We ran DFT-r2SCAN on Ru solute in titanium monosilicide in Pnma, No. 62 (Δμi ≤ 0 and vacancy E_f ≥ 0 as the only bounds on the rich limits, no limits from other compounds) (remark: not checked against measurements) and found that its equilibrium interstitial diffusion activation energy Q in the Ti-rich limit, measured from its lowest-energy site is 4.72 eV and its equilibrium interstitial diffusion activation energy Q in the Si-rich limit, measured from its lowest-energy site is 4.73 eV. We ran optB86b-vdW on r2SCAN geometries on Ir solute in tantalum nitride in P-62m, No. 189 (Δμi ≤ 0 and vacancy E_f ≥ 0 as the only bounds on the rich limits, no limits from other compounds) (remark: not checked against measurements; may not be converged with the cell's size; this route is in doubt) and found that its equilibrium interstitial diffusion activation energy Q in the Ta-rich limit, measured from its lowest-energy site is 6.68 eV and its equilibrium interstitial diffusion activation energy Q in the N-rich limit, measured from its lowest-energy site is 9.37 eV.